Simulation summary

monolayer SnSe (SnS type), in a form that is relaxed from a start with the two planes slid opposite ways, and the metals close together between the chalcogens, on the polar form's lattice | r2SCAN+rVV10 (remark: not checked against measurements) | E − E_polar 221.90 meV per 4-atom cell